With ωB97M(2) with measured sublimation enthalpies and rev-vdW-DF2's formation energy of the solid, we obtain for TiCl4(g) + 8 SiH2I2(g) → TiSi2(s) + 4 SiI4(g) + 2 SiCl2(g) + 8 H2(g) (remark: the same calculation in ωB97M-V missed its lab check) a ΔH_rxn(298 K) of 2.06 eV. With ωB97M-V with measured sublimation enthalpies and rev-vdW-DF2's formation energy of the solid, we obtain for the reaction MoH2Cp2(g) + 2 SiH3CH3(g) → MoSi2(s) + 12/5 CpH(g) + 24/5 H2(g) (remark: this method missed its lab check) a ΔH_rxn(298 K) of -0.26 eV. Calculations on the reaction of W(CH3)6 gas with 6 H2O gas to form solid tungsten, 6 CO(g) and 15 H2(g) with ωB97M(2) with measured sublimation enthalpies (remark: the same calculation in ωB97M-V missed its lab check) yield a ΔH_rxn(298 K) of 5.95 eV. Calculations on the reaction Mo(CH2CHCH2)Cp(CO)2(g) + 16/3 O3(g) → Mo(s) + 8 CO2(g) + 2 CO(g) + 5 H2(g) with ωB97M(2) with measured sublimation enthalpies (remark: the same calculation in ωB97M-V missed its lab check) yield a ΔH_rxn(298 K) of -42.43 eV.